DFT results

| Crystal | System | Method | Remark | Initial-state O 1s core-level shift (CLS) from the mean O binding energy in the defect-free film [eV] | Initial-state contribution to the O 1s binding energy shift, referenced to the same atom with no defect present [eV] |
|---|---|---|---|---|---|
| amorphous In-Zn oxide (In:Zn = 1:5) | O atom (bonded to 4 Zn; 3.65 Å from the defect) at an O vacancy (charge +2; the missing O was bonded to 3 In and 1 Zn; nearest metals In at 2.3 Å, In at 2.4 Å, In at 2.7 Å, Zn at 2.8 Å and Zn at 3.2 Å) | r2SCAN | not checked against measurements; a learned potential made the glass; without the cell's charged background, about 0.2 eV higher per unit of positive charge; with the core hole its sign may differ | 0.37 | 0.13 |